{"compound": "gas-phase reaction CH3CH2SH + Si(OCH3)(OSiH3)3 → CH3OH + Si(OSiH3)3(SCH2CH3)", "system": "second reactant: a molecular model of a methoxy group; surface modeled: silica", "method": "PBE0-D3(BJ)//ωB97X-D3(BJ)", "remark": "not checked against measurements", "298 K reaction enthalpy [kJ/mol]": 47.8}
{"compound": "hydroxylated rutile SnO2(110), with 4.7 terminal OH and 4.7 bridging OH per nm²", "system": "reaction SiMe3(NMe2) → SiC5H15N(H)* (in which the surface's O-H bond parts, with what it took from the surface in brackets; SiMe3(NMe2) = (dimethylamino)trimethylsilane), 1.29 nm² cell, gas at 10 Pa", "method": "transition-state theory on rev-vdW-DF2//r2SCAN+rVV10", "remark": "this method missed its lab check on sticking probabilities; a lower, reacted state exists; no saddle was found; sensitive to the slab's thickness; the product can fall back, so it assumes a further step that takes 1 s; with estimated vibrations", "log10 of the net rate per site in s⁻¹ at 150 °C, ignoring competing reactions": -6.7, "log10 of the net rate per site in s⁻¹ at 250 °C, ignoring competing reactions": -8.4, "log10 of the net rate per site in s⁻¹ at 350 °C, ignoring competing reactions": -9.5, "log10 of the net rate per site in s⁻¹ at 450 °C, ignoring competing reactions": -10.3}
{"compound": "N substitutional at the S site of freestanding single-layer 1T-HfS₂", "method": "dielectric-dependent range-separated hybrid r2SCAN", "remark": "a shallow level, mostly set by the cell's size; depends on the cell's size; such values missed their lab check", "acceptor ionization energy (0/1−) [eV]": 0.65, "(0/1−) acceptor level below the conduction band [eV]": 2.40, "(0/-1) transition level referenced to vacuum [eV]": -6.84}
{"compound": "gas-phase reaction H2O + cyclo[NHSiH2NHSiH2] → NH2SiH2NHSiH2OH", "system": "second reactant: a molecular model of a silazane ring of two Si; surface modeled: silicon nitride", "method": "ωB97M-V//ωB97X-D3(BJ)", "remark": "not checked against measurements; a structure keeps a stray imaginary mode", "enthalpy of the singlet transition state relative to the separated reactants at 298 K [kJ/mol]": 51.1}
{"compound": "bare (110) face of molybdenum", "system": "reaction Al(iBu)3 → Al(iBu)2* + iBu* (Al(iBu)3 = triisobutylaluminium), supercell area 1.54 nm², p_gas = 10 Pa", "method": "transition-state theory on optB88-vdW//r2SCAN+rVV10", "remark": "r2SCAN+rVV10 missed its lab check on sticking probabilities", "activation energy of the reaction from the adsorbed state, from the local Arrhenius slope at 250 °C [eV]": 0.04, "log10(k/s⁻¹) from the adsorbed state at 250 °C": 12.8, "log k_b (base 10, backward reaction, s⁻¹) at 250 °C": 6.2, "log10 of the fraction of impinging molecules that react at 250 °C": 0.0}
{"compound": "α-cristobalite SiO₂(101) surface with 4.9 NH₂ groups per nm²", "system": "C atom (in C3H9Si; bonded to 3 H and Si; one of 3 alike) of the adsorbed product of the step N-H* + SiMe3(NMe2) → N-SiMe3* + HNMe2, adsorbed at an areal density of 0.61/nm²", "method": "r2SCAN ΔSCF on r2SCAN+rVV10 geometries", "remark": "its lab check passed, but had no case like this; one of several forms of this termination; the surface is metastable, as it has a lower form; the product may have lower forms", "C 1s core-level binding energy (CLBE, from the surface's pre-adsorption vacuum level, aligned to one measured peak) [eV]": 288.59}
{"compound": "oxidative attack of HO₂⁻ on the Si–Si bond of the Si(SiH₃)(OH)F–SiH₃ cluster model of Si in water", "system": "with 3 extra water molecules treated explicitly, 1 mol L⁻¹ etchant, oxidation via a multistep mechanism", "method": "DLPNO-CCSD(T)/CBS//B3LYP-D4 plus ωB97M-V/SMD solvation", "remark": "this method missed its lab check; the change with temperature is unreliable", "log10 of the pseudo-first-order Eyring rate constant per bond in s⁻¹ at 80 °C and 1 mol/L etchant": 5.1}
{"compound": "amorphous In-Ga-Zn-O (In:Ga:Zn = 1:1:4)", "system": "O atom (neighbours Ga at 1.84 Å (which has 3 O), Zn at 1.96 Å (4 O), In at 2.07 Å (6 O); 3.0 Å from the defect) at an O vacancy (charge 0; the missing O was bonded to 1 Ga and 2 Zn; nearest metals Zn at 1.5 Å, Ga at 1.6 Å, Zn at 1.8 Å, Zn at 3.4 Å and In at 3.6 Å)", "method": "HSE06 on r2SCAN geometries", "remark": "such values missed their lab check; a learned potential made the glass", "C_Q(¹⁷O) [MHz]": 5.67, "asymmetry parameter η of the electric field gradient tensor": 0.54}
{"compound": "amorphous Ga-Zn oxide (Ga:Zn = 5:1)", "system": "Ga atom (bonded to 4 O; 3.47 Å from the defect) at an O vacancy holding one H (charge -1; as H on metal; the missing O was bonded to 3 Ga; nearest metals Ga at 1.5 Å, Ga at 1.7 Å, Ga at 1.9 Å, Ga at 3.3 Å and Ga at 3.5 Å)", "method": "LAK on r2SCAN geometries", "remark": "such values missed their lab check; a learned potential made the glass; metals trap two of the electrons, and in HSE06 such forms are almost never as stable as charge +1", "⁷¹Ga NMR quadrupolar coupling parameter C_Q [MHz]": -18.5}
{"compound": "pseudomorphic Re/c-TaN(100) with a clean substrate surface", "method": "r2SCAN+rVV10", "remark": "this method missed its lab check on wetting; depends on the slab's thickness, as the crystal is unstable; includes a change of the substrate itself; a soft, vacancy-free slab, unlike the real crystal; the slab's layers can slide, which moves energies by 0.2 eV", "differential formation energy per atom of monolayer 1, unstrained bulk metal reference (wetting if negative) [eV]": 1.73, "surface energy change Δγ at 1 ML, with the film metal referenced to its bulk [J m⁻²]": 2.89, "cohesive energy per atom of the first monolayer on the substrate, including film–substrate bonding, vs. free atoms (positive = bound) [eV]": 6.22}
{"compound": "O-deficient, La-doped monoclinic ZrO₂ (P21/c), 12.5% of cation sites holding La and 3.12% of O sites empty for charge neutrality", "system": "zero pressure, one Zr₂₈La₄O₆₂ SQS", "method": "r2SCAN+rVV10", "remark": "not checked against measurements", "average high-frequency dielectric constant ε_∞": 4.78}
{"compound": "the gas-phase dissociation ZnCl(OiPr) → ZnCl + OiPr", "method": "PBE0-D3(BJ)//ωB97X-D3(BJ)", "remark": "not checked against measurements", "BDE at 0 K [eV]": 3.41}
{"compound": "a-HfO₂ (6.7 OH/nm²)", "system": "reaction O-[C3H9Si]* + HfI4 → O-HfI3* + [C3H9Si]I at a full inhibitor layer of (dimethylamino)trimethylsilane (bound by SiMe3(NMe2) + H* → SiC3H9* + C2H7N; 2.5 per nm²), less one molecule per cell,, supercell area 1.19 nm², p_gas = 10 Pa", "method": "transition-state theory on r2SCAN+rVV10", "remark": "not checked against measurements; one patch of a glass that a learned potential made; with estimated vibrations", "base-10 logarithm of the Arrhenius A factor for reaction from the adsorbed precursor state in s⁻¹ at 250 °C": 13.1, "log10(k/s⁻¹) from the adsorbed state at 250 °C": -1.3}
{"compound": "hydroxylated α-Al2O3(0001), with 15.3 bridging OH per nm²", "system": "reaction O-H* + SiMe3(OMe) → O-SiMe3* + MeOH (first ligand exchange), 1.37 nm² cell", "method": "r2SCAN+rVV10", "remark": "not checked against measurements", "pre-reaction adsorption energy, negative when bound [eV]": -0.73, "energy of the separated products relative to the separated reactants [eV]": 1.58, "reaction energy ΔE, separated reactants → separated products, at the most favorable site found [eV]": -0.04, "energy of the adsorbed products relative to the separated reactants, before desorption [eV]": 0.84, "desorption energy of the gaseous product [eV]": 0.74}
{"compound": "adsorbed RhCl(CO) on Rh(211) with preadsorbed CO at 5.6 per nm²", "system": "surface cell area 1.07 nm²", "method": "rev-vdW-DF2", "remark": "an adsorbed state may be short-lived", "shortest bond between an Rh atom of the adsorbate and an Rh atom of the surface [angstrom]": 2.58, "d(C_ads–Rh_surf), shortest [angstrom]": 2.04, "d(Cl_ads–Rh_surf), shortest [angstrom]": 2.41, "Rh–C bond distance in the adsorbate [angstrom]": 1.96, "C–O bond distance in the adsorbate [angstrom]": 1.17, "Rh–Cl bond distance in the adsorbate [angstrom]": 2.38}
{"compound": "gaseous Si(iBu)Cl3", "system": "name: trichloro(isobutyl)silane", "method": "binary-encounter-Bethe (BEB) theory on Hartree-Fock orbitals with an ωB97M-V threshold", "remark": "not checked against measurements", "electron-impact total ionization cross section (TICS) at 100 eV [Å²]": 20.9, "electron-impact total ionization cross section (TICS) at 200 eV [Å²]": 16.4, "electron-impact total ionization cross section (TICS) at 500 eV [Å²]": 9.50, "electron-impact total ionization cross section (TICS) at 1000 eV [Å²]": 5.72}
{"compound": "InAl7N8", "space_group": "Cm", "system": "Ca on In's site, an ordered alloy", "method": "DD-RSH-CAM", "remark": "a lower state may be missing; this method missed its lab check on levels", "free-to-bound emission linewidth at 300 K (electron capture in charge state 0) [eV]": 0.61}
{"compound": "bare W(110)", "system": "reaction MeSO3H → CH3O3S* + H* (by C-H scission; MeSO3H = methanesulfonic acid), 1.13 nm² cell", "method": "r2SCAN+rVV10", "remark": "this method missed its lab check on barriers; a lower path may exist; a lower, reacted state exists", "activation energy from the adsorbed state [eV]": 0.57}
{"compound": "F-covered Ge(111)", "system": "reaction H2(g) + F* → H* + HF(g) (exchange with a surface group; the two bonds swap partners) at a surface Ge atom, 1.25 nm² cell", "method": "transition-state theory on rev-vdW-DF2//r2SCAN+rVV10", "remark": "not checked against measurements", "log₁₀ of the rate of crossing the barrier from the gas, per free site, in s⁻¹, at p = 1 Torr and T = 300 °C": -9.1, "log₁₀ of the rate of crossing the barrier from the gas, per free site, in s⁻¹, at p = 1 Torr and T = 400 °C": -7.2, "log₁₀ of the rate of crossing the barrier from the gas, per free site, in s⁻¹, at p = 1 Torr and T = 500 °C": -5.7}
{"compound": "Ag substituting for Ru at the Σ3 (112)[11̄0] symmetric tilt grain boundary in CsCl-type RuAl", "system": "solute coverage 4.59 atoms/nm²", "method": "LAK + Landauer transport", "remark": "the same calculation in r2SCAN missed its lab check on pure metals' clean boundaries; the solute hardly binds there; the solute's site lies off the boundary plane; may not be converged", "added area-specific resistance vs. the undoped boundary [fΩ m²]": 0.315, "area-normalized resistance [fΩ m²]": 1.01, "average electron reflection coefficient [%]": 58.0, "area-normalized Landauer conductance [×10¹⁵ S/m²]": 0.5732}
{"compound": "amorphous InGaZnO₄ quenched at 270 K/ps", "system": "Ga atom (bonded to 4 O; 3.38 Å from the defect) at an O vacancy holding one H (charge +1; as H on metal; the missing O was bonded to 2 In and 1 Ga; nearest metals Ga at 1.9 Å, In at 2.3 Å, In at 2.6 Å, Zn at 2.8 Å and In at 3.1 Å)", "method": "r2SCAN", "remark": "not checked against measurements; a learned potential made the glass; without the cell's charged background, about 0.2 eV higher per unit of positive charge; with the core hole its sign may differ", "Ga 1s BE shift (initial state only) vs. mean Ga BE of the defect-free film [eV]": 0.10, "Ga 1s binding energy shift in the initial-state approximation, relative to the same atom without the defect [eV]": 0.06}
{"compound": "OH- and H-passivated Si(100)-2×1 (one of each per dimer, OH lining one side of the row and H the other)", "system": "O atom (in C5H8O2; bonded to H and C; accepting an H bond from O, donating an H bond to O) of reacted acetylacetone (enol) (inserted into a surface Si-Si bond), adsorbed at an areal density of 0.85/nm²", "method": "HSE06 ΔSCF on r2SCAN+rVV10 geometries", "remark": "other products may be lower", "O 1s core-level binding energy (CLBE, from the surface's pre-adsorption vacuum level, aligned to one measured peak) [eV]": 537.59}
{"compound": "clean (010) face of orthorhombic NiSi (Pnma, shortest axis b)", "system": "surface Si atom (bonded to 4 Ni and Si, and to O of the adsorbate; level with the adsorbate-free surface's top heavy atom) beside intact adsorbed H2O2, adsorbed at an areal density of 0.89/nm²", "method": "RPBE ΔSCF on r2SCAN+rVV10 geometries", "remark": "its lab check passed, but had no case like this; the thin slab distorts; the surface is metastable, as it has a lower form; at best metastable, as a reacted form is lower", "Si 2p3/2 core-electron binding energy (CEBE) from E_F on a scale anchored to one measured line [eV]": 100.04, "silicon 2p3/2 core-electron binding energy shift (ΔCEBE) from the same level in the substrate [eV]": 0.36}
{"compound": "adsorbed N(CH₃)₃ on Pt(111)", "method": "optB88-vdW//rev-vdW-DF2", "remark": "the same calculation in rev-vdW-DF2 missed its lab check", "ΔE_ads (negative for stable adsorption) [eV]": -1.48, "energy of formation from CH₄(g), NH₃(g) and H₂(g) [eV]": 1.14}
{"compound": "polar orthorhombic (Pca21) ZrO2 with Si on 6.25% of the cation sites and uncompensated vacancies on 3.12% of the O sites", "system": "stress-free, one quasi-random Zr30Si2O62 cell", "method": "r2SCAN", "remark": "not checked against measurements", "Hill bulk modulus, B_H [GPa]": 192, "Hill shear modulus, G_H [GPa]": 84}
{"compound": "a 3-layer stack of InSe in AbbA CaaC AbbA stacking", "system": "sites lettered from the bottom, anions in capitals", "method": "optB86b-vdW", "remark": "not checked against measurements", "interplanar spacing across the van der Waals gap between layers 1 and 2 from the bottom [angstrom]": 3.013, "interplanar spacing across the van der Waals gap between layers 2 and 3 from the bottom [angstrom]": 3.013}
{"compound": "bare Al(111) following chlorine adsorption, 10.9 × 10¹⁴ cm⁻² Cl added", "system": "removal of one surface atom as AlCl3(g), 0.83 nm² surface cell", "method": "rev-vdW-DF2//r2SCAN+rVV10", "remark": "not checked against measurements; a rebuilt layer, which a real surface needn't reach; an upper bound", "removal energy of the most easily removed site found, with surface species providing any ligands [eV]": 1.25}
{"compound": "dissociation of adsorbed Cp into adsorbed cyclo[CCHCHCHCH] and an adsorbed H atom on the Al-terminated Al₃Ta(110) surface", "method": "rev-vdW-DF2", "C-H bond length in the transition state (breaking bond) [angstrom]": 1.59, "ν_imag of the transition state (magnitude, slab frozen) [1/cm]": 871, "net Bader charge on the adsorbate in the activated complex [e]": -1.88, "zero-point energy contribution to the forward activation barrier [eV]": -0.20}
{"compound": "cyclo[CH₂CHCHCHCHCH]* → C₆H₆* + H* on Ru(101̄1)", "method": "harmonic transition-state theory on rev-vdW-DF2", "remark": "this method missed its lab check on barriers; the saddle is mainly another motion than the bond's breaking", "log10(k_f/s⁻¹) at 200 °C": 10.2, "log10(k_f/s⁻¹) at 300 °C": 10.6, "log10(k_f/s⁻¹) at 400 °C": 10.9, "log10 of the reverse rate coefficient in s⁻¹ per surface site at 300 °C, for unit coverages of the reacting species": 2.7}
{"compound": "Cu", "space_group": "Fm3̄m", "system": "freestanding 1.99-nm-diameter nanowire oriented along the [110] direction, 69-atom repeat unit, axial transport at 300 K, atomic-sphere projection", "method": "r2SCAN", "remark": "the k-mesh may miscount a channel", "G_undercoordinated/G_total (ballistic) [%]": 37.0}
{"compound": "H-loss step Ti(NH)(a) → TiN(a) + H(a) on the N/Ti-terminated TiN(100) slab", "method": "optB88-vdW//rev-vdW-DF2", "remark": "this method puts whole depositions too far uphill", "energy of reaction with all species adsorbed separately [eV]": 0.50}
{"compound": "AlN(10-10), with one OH on each top Al and one H on each top N, after replacing 4.3 OH per nm² by Cl", "system": "reaction OH(surface) + 1/2 Cl2(g) → Cl(surface) + 1/2 O2(g) + 1/2 H2(g), 0.93 nm² cell", "method": "r2SCAN+rVV10", "remark": "not checked against measurements; the starting surface has a lower form", "mean differential reaction energy over the range from zero to this coverage [eV]": 1.42}